Computed values

- TaMn4Ru [F-43m]: WC ΔH_f -0.16 eV per atom